DFT results

[HSE06 hybrid DFT] bixbyite indium(III) oxide, Si substitutional on In paired with an O interstitial, charge 0, spin 1/2, on the In site with 6 O at a mean 2.19 Å, about C1 symmetry, nucleus: In with 6 O at 2.07 to 2.28 Å, 2.07 Å from the atom with the most spin (remark: this charge is never the stable one; the isotropic part lacks core polarization): A_iso(¹¹⁵In) = -101 MHz, axial hyperfine parameter b for indium-115 (with A∥ = a + 2b) = -2.47 MHz
[HSE06 hybrid DFT] InGaZnO4 (IGZO) in No. 10, Li substitutional on Zn paired with a N substitutional on O, Ga and Zn ordered in rows, charge -1, spin 1/2, on the O site with 2 Ga and 2 Zn at a mean 2.03 Å, about Cs symmetry, nucleus: In with 6 O at 2.15 to 2.22 Å, 3.14 Å from the atom with the most spin (remark: the isotropic part lacks core polarization): A_iso(¹¹⁵In) = -35.0 MHz, axial hyperfine parameter b for indium-115 (with A∥ = a + 2b) = -0.29 MHz